Within DFT (r2SCAN), CuScGe in P-62m is found to have an elongation of the equilibrium crystal shape of 1, a flatness of the Wulff construction of 1, a Wulff area ratio A_{hkl}/A_total for the dominant form of 47 %, an average surface energy γ_avg of the Wulff particle of 1.54 J/m², a ΔEf (5 nm particle) of -0.511 eV atom⁻¹ and an equilibrium crystal shape (ECS) sphericity Ψ of 0.95.
Sc8As3Se4 in C2/m was studied in DFT (r2SCAN), where its elongation of the equilibrium crystal shape equals 1.04, its flatness of the Wulff construction equals 1.033, its average surface energy γ_avg of the Wulff particle equals 0.65 J/m², its ΔEf (5 nm particle) equals -1.483 eV atom⁻¹ and its equilibrium crystal shape (ECS) sphericity Ψ equals 0.81.
Within DFT (r2SCAN), MAB phase manganese aluminium boride is found to have an elongation of the equilibrium crystal shape of 1.25, a flatness of the Wulff construction of 1.008, a Wulff area ratio A_{hkl}/A_total for the dominant form of 43 %, an average surface energy γ_avg of the Wulff particle of 2.03 J/m², a ΔEf (5 nm particle) of -0.239 eV atom⁻¹ and an equilibrium crystal shape (ECS) sphericity Ψ of 0.91.
chalcopyrite CuGaS2 in I-42d was studied in DFT (r2SCAN), where its elongation of the equilibrium crystal shape equals 1.22, its flatness of the Wulff construction equals 1, its Wulff area ratio A_{hkl}/A_total for the dominant form equals 39 %, its average surface energy γ_avg of the Wulff particle equals 0.58 J/m², its ΔEf (5 nm particle) equals -0.624 eV atom⁻¹ and its equilibrium crystal shape (ECS) sphericity Ψ equals 0.92.
Within DFT (r2SCAN), Ni13Fe3 in P-6m2 is found to have an elongation of the equilibrium crystal shape of 1, a flatness of the Wulff construction of 1.04, a Wulff area ratio A_{hkl}/A_total for the dominant form of 37 %, an average surface energy γ_avg of the Wulff particle of 2.35 J/m², a ΔEf (5 nm particle) of 0.122 eV atom⁻¹ and an equilibrium crystal shape (ECS) sphericity Ψ of 0.94.
A15 triniobium germanide in Pm-3n was studied in DFT (r2SCAN), where its elongation of the equilibrium crystal shape equals 1, its flatness of the Wulff construction equals 1, its average surface energy γ_avg of the Wulff particle equals 2.024 J/m², its ΔEf (5 nm particle) equals -0.069 eV atom⁻¹ and its equilibrium crystal shape (ECS) sphericity Ψ equals 0.98.
Within r2SCAN+rVV10, arsenopyrite-type FeAsTe is found to have an elongation of the equilibrium crystal shape of 1.025, a flatness of the Wulff construction of 1.18, a Wulff area ratio A_{hkl}/A_total for the dominant form of 27 %, an average surface energy γ_avg of the Wulff particle of 1.30 J/m², a ΔEf (5 nm particle) of 0.033 eV atom⁻¹ and an equilibrium crystal shape (ECS) sphericity Ψ of 0.91.
Within DFT (r2SCAN), Ni2La2Sr2TlO9 in Fmm2 is found to have an elongation of the equilibrium crystal shape of 1, a flatness of the Wulff construction of 1.03, an average surface energy γ_avg of the Wulff particle of 1.10 J/m², a ΔEf (5 nm particle) of -2.290 eV atom⁻¹ and an equilibrium crystal shape (ECS) sphericity Ψ of 0.95.